First-principles data

[PET-MAD-S 1.6 (machine-learned potential)] Ga₄NPSb₂ in R3m: formation energy per atom = -0.05 eV atom⁻¹
[r²SCAN] Zr₂Nb₃CrN₆ in P3m1, AFM, alternating (0001) planes: net magnetic moment μ = 0.00 μB per atom
[HSE06] Y₃Si₅N₉O in Pbcm: formation energy per atom = -1.66 eV atom⁻¹
[r²SCAN] HfWMn₄ in F4̄3m, at the lattice parameters of TiWMn₄: calculated VBM–CBM gap = 0.00 eV
[PET-OMAD-S (machine-learned potential)] Al3GaSe6 in Cm, -1.5% biaxial strain in the (001) plane: mean atomic volume = 26.7 Å³ per atom
[GGA-PBEsol] CsBrF₂ in R3̄m: calculated smallest direct gap = 3.214 eV
[HSE06] TaFeAgO₆ in P312: calculated VBM–CBM gap = 0.00 eV
[GGA-PBEsol] HgZn2Cd2STe4 in P1, P1 order with 67% unlike pairs: mean atomic volume = 29.4 Å³ per atom
[GGA-PBEsol] B20 MnSi, under 15 GPa: DOS within ~0.2 eV of EF = 0.767 states/eV per atom, spin polarisation in the vicinity of the Fermi level = -16.44 %, maximum site-projected spin moment = 0.802 μB; vs experiment: MnSi (B20, P213) at ambient pressure: ordered moment 0.4 μB (for Mn, approximate, helical ordered state)
[HSE06+D3] Sb₂AsS₂ in C2/m, (100)-plane biaxial strain: +4.5%: unit-cell parameter a = 10.87 angstrom, b-axis length = 4.109 angstrom, c = 13.03 angstrom, calculated density = 4.942 g cm⁻³, average distance from each atom to its closest neighbor = 2.442 angstrom, smallest first-neighbour distance of arsenic = 2.424 angstrom; vs experiment: unstrained Sb2AsS2 (pääkkönenite, C2/m): density 5.21 g/cm³ (calculated from X-ray cell)
[TASK] Pb₄AgAuO₆ in Cmcm, under 20 GPa: calculated smallest direct gap = 0.951 eV
[r²SCAN] NbRuNiSi₃ in R3m: formation energy per atom = -0.38 eV atom⁻¹
[HSE06] BaMn2Al2 in I4/mmm, on the lattice of BaMn2Sn2: DOS within ~0.2 eV of EF = 0.602 states/eV per atom, maximum site-projected spin moment = 4.716 μB
[GGA-PBEsol] TaAl₈ in I4/mmm: mean atomic volume = 16.1 Å³ per atom
[r2SCAN+D3(BJ)] C₁₀H₆Ga₂F₄N₄ in C2/m, uniaxial strain ∥ [001]: -1.5% (remark: doubtful): conduction-band effective mass = 3.78 m0
[r²SCAN] La₃Pd₂Ge₄ in C2/m: unit-cell parameter a = 11.46 angstrom, b-axis length = 4.334 angstrom, c = 8.606 angstrom, calculated density = 7.293 g cm⁻³, average distance from each atom to its closest neighbor = 2.728 angstrom, angle β between the conventional lattice vectors a and c = 101.5 degrees